Computed values

PBEsol ΔSCF on HSE06 geometries predicts that a Si atom (bonded to 1 H at 1.47 Å, 1 O at 1.66 Å and 2 Si at 2.37 to 2.38 Å; bonded to the added H; 2.6 Å into the Si from the interface) at a regular Si-Si bond with added H and OH (charge 0; 0.6 Å into the Si from the interface) in a stack of Si(001) with an overlayer of SiO2 (model 2) (remark: atoms' shifts narrowly missed their lab check; one small model of the interface; the frozen core made Si's shifts 12% too large in test molecules) has a Si 2p core-level binding-energy shift ΔEB from the average peak position inside the pristine silicon of 0.87 eV, a ΔE_init(Si 2p) relative to the mean binding energy inside the defect-free Si of 0.35 eV and a screening contribution to the Si 2p binding-energy shift with respect to the average inside the silicon without the defect of 0.52 eV.